{"compound": "Sn-substituted In2O3 (Ia-3, 1.56% of In atoms replaced, dopant density 4.8×10²⁰ cm⁻³)", "system": "periodic array of neutral dopants, site beside 6 O, at the undoped r2SCAN lattice, a competing form, moved to the site beside 6 O, site symmetry 2", "method": "r2SCAN", "remark": "not checked against measurements", "energy relative to the preferred form with site symmetry -3 [eV]": 0.070, "mean nearest-neighbor distance of Sn [Å]": 2.104, "shortest nearest-neighbor distance of Sn [Å]": 2.063, "longest nearest-neighbor distance of Sn [Å]": 2.144, "displacement of Sn from the lattice site [Å]": 0.01}